Computed values

According to MS2, AlB2-type tantalum diboride in P6/mmm, hexagonal (+3% equibiaxial strain in (101̄0)) has an electronic density of states near the Fermi level (within about 0.2 eV) of 0.359 states/eV per atom, a Fermi-surface average of vF of 8.286 10⁵ m/s, a strain energy per atom of 31.26 meV atom⁻¹ and a mean in-plane stress σ∥ (positive = tensile) of 17.49 GPa. According to PBEsol+D3, ZnAg₂SiS₄ in Pc, monoclinic has an effective mass of electrons of 0.20 m0. At the r2SCAN+SOC level, IrFe₆V in P4/mmm, tetragonal (remark: doubtful) shows an electronic density of states near the Fermi level (within about 0.2 eV) of 0.446 states/eV per atom, a maximum local spin moment of 2.773 Bohr magnetons and a largest single-atom μ_orb (magnitude) of 0.068 Bohr magnetons. According to HSE06, BiAlZn₂O₆ in R3, rhombohedral has a computed band gap of 2.1 eV. According to MACE-MPA-0 (machine-learned potential), La2RuTiO6 in P4/mmm (remark: without LO-TO splitting) has a highest optical phonon frequency at Γ of 663 cm-1. At the PET-OMat-S+D3(BJ) (machine-learned potential) level, ZnN6 in P21/c shows a V/N of 14 Å^3/atom. At the r2SCAN level, AgSbSe in Pnma, orthorhombic (ε_[001] = +1.6%, uniaxial) shows a V/N of 30 Å^3/atom. According to r2SCAN+rVV10, germane in Cmcm, orthorhombic has a V/N of 8 Å^3/atom. According to r2SCAN, NbVRu3Si2 in R3m (+3% biaxial strain in the (0001) plane) (remark: doubtful: the gap is so narrow that the bands may be crossed or inverted) has a computed band gap of 0.0 eV. At the PBEsol level, BiTaNa₂S₆ in R3̄, rhombohedral shows a V/N of 23 Å^3/atom. According to HSE06, SnLi₂S₂Se in Cmc2₁, orthorhombic has an effective mass of electrons of 0.47 m0. At the SG4 level, SnMg₂S₄ in I4̄2m, tetragonal shows a V/N of 25 Å^3/atom.